When the elementary step HI* + O* ⟶ OH* + I* on O-precovered Mo(110) at 10.7 O per nm² (in-plane cell area 1.12 nm²) is calculated with rev-vdW-DF2 (remark: the layer has a lower arrangement that the search missed), the I-H distance in the transition state (breaking bond) is 1.72 Å, the H-O distance in the transition state (forming bond) is 1.61 Å, the magnitude of the transition state's imaginary frequency (rigid slab) is 478 cm-1, the net Bader charge on the adsorbate in the transition state is -0.92 e and the zero-point correction to the forward barrier is -0.04 eV.